| Crystal | Symmetry | System | Functional | Remark | Result |
|---|---|---|---|---|---|
| Ti₃Mo₃PtAl | R3 | Cd-for-Al substitution, site fraction 1/4 | OFR2 | - | mean density of states in a window of roughly ±0.4 eV centred on EF 0.906 states/eV per atom |
| TiMo₃Te₈ | Cm | I-for-Te substitution (site 1 of 4), site fraction 1/16 | rVV10 | - | mean density of states in a window of roughly ±0.4 eV centred on EF 0.411 states/eV per atom |
| TaNbW2Co12 | P3m1 | neutral Co vacancy (next to 8 Co, 2 Nb, 1 Ta and 1 W), 48-atom cell | SOGGA | - | mean density of states in a window of roughly ±0.4 eV centred on EF 0.965 states/eV per atom; spin polarization ratio near the Fermi energy -6.99 %; cell spin magnetic moment 5.687 μ_B; largest single-site spin moment (m_max) 0.481 μ_B |
| Hf₂SnSb₃ | P-4m2 | neutral Sb monovacancy (5-fold site), 24-site supercell | SCAN | - | mean density of states in a window of roughly ±0.4 eV centred on EF 0.361 states/eV per atom |
| Sr₂IrPt₃Al₄ | P-4m2 | - | vdW-DF-C09 | - | mean density of states in a window of roughly ±0.4 eV centred on EF 0.474 states/eV per atom |
| face-centered cubic Pd | - | substitutional Re impurity, site fraction 1/27 | r²SCAN+D3(BJ)-ATM | - | mean density of states in a window of roughly ±0.4 eV centred on EF 1.452 states/eV per atom |
| Hf₂Zr₂NbS₁₀ | P3m1 | neutral S monovacancy (site 8 of 10), 45-site supercell | r²SCAN+rVV10 | - | mean density of states in a window of roughly ±0.4 eV centred on EF 0.366 states/eV per atom |
| L12 TiIr₃ | - | In-for-Ti substitution, site fraction 1/8 | rSCAN | - | mean density of states in a window of roughly ±0.4 eV centred on EF 0.742 states/eV per atom |
| La₂Pt₄CuSi₃ | C222 | Ge-for-Si substitution (5-fold site), site fraction 1/9 | DFT (PBEsol) | - | mean density of states in a window of roughly ±0.4 eV centred on EF 0.543 states/eV per atom |
| MoP₂ | Cmc2₁ | Rh-for-Mo substitution, site fraction 1/12 | DFT (PBEsol) | doubtful: the average over energy may be far from the value at the Fermi level itself, and can even change the other way | mean density of states in a window of roughly ±0.4 eV centred on EF 0.201 states/eV per atom |
| Ti4O5 | I4/m | Se substituting for O (5-fold site), 1 in 20 | HSE03 | - | mean density of states in a window of roughly ±0.4 eV centred on EF 0.260 states/eV per atom |
| La2Rh5B4 | Fmmm | Au substituting for Rh (site 1 of 3), 1 in 15 | DFT (r2SCAN) | - | mean density of states in a window of roughly ±0.4 eV centred on EF 0.376 states/eV per atom |
| MoCoP | Pnma | neutral Mo vacancy, 24-atom cell | SCAN+rVV10 | - | mean density of states in a window of roughly ±0.4 eV centred on EF 0.658 states/eV per atom |
| Zr2Ti2VC5 | R-3m | P substituting for C (next to 3 Ti and 3 Zr), 1 in 20 | DFT (r2SCAN) | - | mean density of states in a window of roughly ±0.4 eV centred on EF 0.246 states/eV per atom |
| UFe₅Si₃ | P4/mmm | In-for-Si substitution (8-fold site), site fraction 1/12 | DFT (PBEsol) | doubtful | mean density of states in a window of roughly ±0.4 eV centred on EF 1.059 states/eV per atom; spin polarization ratio near the Fermi energy -31.74 %; cell spin magnetic moment 12.74 μ_B; largest single-site spin moment (m_max) 2.364 μ_B |
| CaY₂Pd | P4/mmm | neutral Ca monovacancy, 32-site supercell | DFT (r2SCAN) | - | mean density of states in a window of roughly ±0.4 eV centred on EF 0.971 states/eV per atom |
| Hf3TiN4 | P4/mmm | - | HSE12s | - | mean density of states in a window of roughly ±0.4 eV centred on EF 0.308 states/eV per atom |
| CaYSe₂ | P4/mmm | Pb-for-Ca substitution, site fraction 1/8 | HSE12s | - | mean density of states in a window of roughly ±0.4 eV centred on EF 0.275 states/eV per atom |
| WMoPtAl₉ | P312 | Zn-for-Al substitution (site 4 of 4), site fraction 1/27 | N12-SX | - | mean density of states in a window of roughly ±0.4 eV centred on EF 0.334 states/eV per atom |
| SrMg5 | P6/mmm | Pb substituting for Mg (6-fold site), 1.67% Pb | MS-PBEl | - | mean density of states in a window of roughly ±0.4 eV centred on EF 0.535 states/eV per atom |
| SrLaCu₂Sb₂ | P-3m1 | - | r²SCAN+SOC | - | mean density of states in a window of roughly ±0.4 eV centred on EF 0.351 states/eV per atom |
| Sc₄CoPd₂Zn | R-3m | - | hybrid DFT (HSE06) | - | mean density of states in a window of roughly ±0.4 eV centred on EF 0.456 states/eV per atom |
| Sc₄As₃Te | Cmmm | P-for-Te substitution, site fraction 1/4 | hybrid DFT (HSE06) | - | mean density of states in a window of roughly ±0.4 eV centred on EF 0.191 states/eV per atom |
| Zr₃Nb₂N₅ | C2/m | - | OFR2 | - | mean density of states in a window of roughly ±0.4 eV centred on EF 0.336 states/eV per atom |